| compound | symmetry | system | theory | calculated band gap [eV] |
|---|---|---|---|---|
| Cd2Hg4S3Se3 | Cm, No. 8 | (100) plane strained biaxially by -0.8% | SCAN | 0.00 |
| W2NbSe6 | Cm, No. 8 | - | rev-vdW-DF2 | 0.00 |